Simulation summary

orthorhombic KSbF4 in Pmmn, #59 | r²SCAN | elastic stiffness constant C11 42.2 GPa | elastic stiffness constant C12 16.4 GPa | elastic stiffness constant C13 15.4 GPa | elastic stiffness constant C22 34.8 GPa | elastic stiffness constant C23 6.4 GPa | elastic stiffness constant C33 35.5 GPa